Computed values

Task: estimate the EAM (force field) result for CoFe6Ni (P-6m2).
Answer: B0 125 GPa

Q: What does MS1 give for As2HfMn2 (I4/mmm)?
A: The D(E) averaged from about 0.2 eV below to about 0.2 eV above EF is 0.714 states/eV per atom.

Q: What does r2SCAN give for TaWIr6 (P-6m2)?
A: The heat of formation is -0.56 eV per atom.

Task: estimate the LDA result for FeMnO3 (P2_1/m) (at p = 8 GPa).
Answer: net magnetic moment μ 1.40 Bohr magnetons per atom

Task: estimate the WC result for YRu2Hg3 (P6/mmm).
Answer: D(E) averaged from about 0.2 eV below to about 0.2 eV above EF 1.089 states/eV per atom, spin polarization P close to the Fermi level -1.59 % and maximum local spin moment 0.549 μB

Q: What does PET-OMAD-S (machine-learned potential) give for Au2Pb5 (R-3m) (at p = 1.5 GPa)?
A: The atomic volume is 27.7 Å³/atom.

Q: What does r2SCAN give for CuGe6Pt3 (R-3m)?
A: The atomic volume is 17.5 Å³/atom.

Task: estimate the PET-OMat-S (machine-learned potential) result for TiNb3P4 (Pmm2).
Answer: shear modulus (VRH average) 78.68 GPa, VRH Young's modulus 201.5 GPa, isotropic Poisson ratio (VRH) 0.280, isotropic aggregate VP 6.498 km/s, transverse sound velocity vt of the polycrystalline aggregate 3.590 km/s and θD from elastic constants 479.6 K

Task: estimate the HSE06+D3 result for C6H4Br2O2Se (Pc).
Answer: calculated electronic band gap 4.10 eV

Task: estimate the PBEsol result for Cu2ScZn (Fm-3m).
Answer: heat of formation -0.26 eV per atom

Q: What does r2SCAN give for MgNi2Ru6Sc3 (R3m)?
A: The heat of formation is -0.33 eV per atom.

Task: estimate the TM result for AlCuHfNi (P-3m1) (remark: doubtful: it includes the strain energy of another functional's geometry).
Answer: heat of formation -0.47 eV per atom

Q: What does PBEsol give for K2CuC2O6 (Fdd2)?
A: The net magnetic moment μ is 0.09 Bohr magnetons per atom.

Task: estimate the PBEsol+DMFT result for Ge3Ru2 (R-3c) (under biaxial strain of -0.5% in the (10-10) plane).
Answer: largest paramagnetic-state d-shell local moment at long times 0.000 μB and largest instantaneous d-electron local moment 1.417 μB

Q: What does r2SCAN+D3(BJ) give for PO2 (Im-3)?
A: The photon energy at which the absorption coefficient reaches 10 μm⁻¹ is 4.568 eV, the reflectance (589 nm) is 9.884 %, the index of refraction at 589 nm is 1.917, the Im(ñ) at 589 nm is 0.000, the index of refraction at 193 nm is 1.429 and the Im(ñ) at 193 nm is 0.595.

Q: What does PBEsol give for CoSi2Ti5 (P-4m2)?
A: The B0 is 154 GPa.